| Formula | Symmetry | Functional | n<sub>∞</sub> | Clamped-ion dielectric permittivity ε(∞) | Refractive index n (λ = 589 nm) | Δn(λ → ∞) | Birefringence value (Δn) at λ = 589 nm | Abbe number |
|---|---|---|---|---|---|---|---|---|
| CdNpO<sub>6</sub>Pb<sub>2</sub> | P2<sub>1</sub>/c, no. 14 | r2SCAN shifted to the HSE06 gap | 2.31 | 5.34 | 2.40 | 0.083 | 0.092 | 20 |